## FrCuO₂ [Cmcm], (100) surface plane, 11.0 Å film
hybrid DFT (HSE06) results
ionization potential (IP): 4.70 eV

## cadmium monoxide (CdO) [P6₃/mmc], (101̄0) surface plane, 10.0 Å film
DFT (PBEsol) results
ionization potential (IP): 5.23 eV

## LaAuS₂ [R3̄m], (101̄0) surface plane, 7.7 Å film
DFT (r2SCAN) results
ionization potential (IP): 4.45 eV

## Ga₂Al₃P₄As [Imm2], (010) surface plane, 3.9 Å film
DFT (r2SCAN) results
ionization potential (IP): 6.00 eV

## Mn₂CoO₆, V_O× (next to 1 Co and 2 Mn) in a sheet, 27-atom cell
hybrid DFT (HSE06) results
remark: not the ground state; doubtful: the cell's symmetry or starting geometry may have kept it from a lower structure
ionization potential (IP): 8.68 eV

## MgMn₂F₆ [R3̄], (0001) surface plane, 5.1 Å film
DFT (r2SCAN) results
ionization potential (IP): 6.40 eV

## Mg₂BrI₃ [Pm], sheet, 3 layers
HSEsol results
ionization potential (IP): 7.01 eV

## RaCa₂As₂ [P3̄m1], (112̄0) surface plane, 7.3 Å film
DFT (PBEsol) results
ionization potential (IP): 3.56 eV